DFT results

Task: estimate the r2SCAN result for neutral antisite Ti on the Ta sublattice in orthorhombic HfTi2TaN4 [Pmm2, #25] (32-site supercell).
Answer: mean outward shift of the defect site's first shell of neighbours 0.003 Å and largest shift of a host atom 0.031 Å

Q: What does r2SCAN give for a substitutional Sn impurity at the Ir site in hexagonal Ca5Ir3O12 [P-62m, #189] (substituted fraction x = 1/6)?
A: The substitution energy is -2.41 eV.